Simulation summary

Q: What does r²SCAN+rVV10 give for the etch step (*Si)2(*SiH)SiF + HF(g) + H2O(g) → (*Si)2SiF2 + *SiH2 + H2O(g) (HF breaking the Si-Si dimer bond, with H2O as the proton's relay; doped with As; As in place of a subsurface Si, two bonds from the site) on Si(100)-(2×1), with one H on each dimer atom (1.18 nm² cell) (remark: a state is metallic, and so sensitive to the k-mesh)?
A: The ZPE contribution to E_coads of both molecules before reaction is 0.16 eV.

Task: estimate the r²SCAN+rVV10 result for the etch step *Sr + *OH + HF(g) + H2O(g) → *Sr-F + H2O(g) + H2O(g) (HF turning OH into H2O, with H2O as the proton's relay, with its F going to Sr) on hydroxylated tetragonal SrTiO3(001), SrO-ended, with 3.3 OH that bridge two Sr and 3.3 lattice OH per nm² (periodic surface cell, 1.21 nm² in area) (remark: the surface is metastable, as it has a lower form).
Answer: zero-point correction to the joint adsorption energy of both molecules before they react 0.17 eV and zero-point correction to ΔE_r, non-interacting reactants to non-interacting products 0.04 eV

Q: What does r²SCAN+rVV10 give for the etch step (*O)2SiF2 + HF(g) + H2O(g) → (*O)SiF3 + *OH + H2O(g) (HF breaking the Si-O back bond, with H2O as the proton's relay) on α-quartz SiO2(0001) with 9.7 geminal silanols per nm² (1.44 nm² cell)?
A: The zero-point correction to the joint adsorption energy of both molecules before they react is 0.18 eV and the zero-point correction to ΔE_r, non-interacting reactants to non-interacting products is 0.10 eV.

Q: What does r²SCAN+rVV10 give for the etch step *Al + *NH2 + HF(g) + HF(g) → *Al-F + HF(g) + NH3(g) (HF turning NH2 into NH3, with a second HF as the proton's relay) on AlN(0001) with 0.75 ML NH₂ and 0.25 ML NH₃ on the top-layer Al sites (simulation box with 1.00 nm² in-plane area) (remark: the polar slab has an unscreened field)?
A: The ZPE contribution to E_coads of both molecules before reaction is 0.13 eV and the ZPVE term in ΔE_r (sep. reactants → sep. products) is 0.01 eV.

Task: estimate the r²SCAN+rVV10 result for the etch step (*Ge)2SiF2 + HF(g) + H2O(g) → (*Ge)SiF3 + *GeH + H2O(g) (HF breaking the Si-Ge back bond, with H2O as the proton's relay; once the site has reacted with 1 HF) on Si0.5Ge0.5(100)-(2×1), with one H on each dimer atom (at a site where one Si atom starts bonded to F at 1.60, F at 1.60, Ge at 2.37, Ge at 2.37 Å, 1.22 nm² cell) (remark: one random arrangement of the alloy).
Answer: zero-point correction to the joint adsorption energy of both molecules before they react 0.16 eV and zero-point correction to ΔE_r, non-interacting reactants to non-interacting products 0.02 eV

Q: What does r²SCAN+rVV10 give for the etch step (*N)2SiF2 + HF(g) + HF(g) → (*N)SiF3 + *NH + HF(g) (HF breaking the Si-N back bond, with a second HF as the proton's relay; once the site has reacted with 1 HF) on a-Si₃N₄ with coverages of 4.3 nm⁻² for F and 4.3 nm⁻² for NH (attack on the 1.72 Å bond of the Si with pre-reaction bonds to F (1.58, 1.58 Å) and N (1.72, 1.74 Å), in a cell of 1.16 nm²) (remark: one patch of a glass that a learned potential made; one site of one small amorphous model; the surface is metastable, as it has a lower form)?
A: The ZPE contribution to E_coads of both molecules before reaction is 0.15 eV.

Q: What does r²SCAN+rVV10 give for the etch step *HfF4 + *O + HF(g) + HF(g) → *HfF4-F + *O-H + HF(g) (HF splitting its H-F bond over HfF4 and O, with a second HF as the proton's relay) on F-covered amorphous HfO₂ (6.7 F atoms/nm²) (initial bond lengths at one Hf site: Hf–O 1.96, 2.03, 2.03 Å, Hf–F 2.16, 2.18, 2.25, 2.43 Å, cell area 1.19 nm²) (remark: one patch of a glass that a learned potential made; one site of one small amorphous model; the surface is metastable, as it has a lower form)?
A: The zero-point correction to the joint adsorption energy of both molecules before they react is 0.13 eV.

Q: What does r²SCAN+rVV10 give for the etch step *AlF2 + *O + HF(g) + H2O(g) → *AlF2-F + *O-H + H2O(g) (HF splitting its H-F bond over AlF2 and O, with H2O as the proton's relay) on a-Al₂O₃ surface at a coverage of 7.2 F nm⁻² (initial bond lengths of the site's one Al: Al–F 1.65 and 1.72 Å, Al–O 1.79 and 1.82 Å, 1.11 nm² surface cell) (remark: one patch of a glass that a learned potential made; one site of one small amorphous model; the surface is metastable, as it has a lower form)?
A: The ZPE contribution to E_coads of both molecules before reaction is 0.19 eV.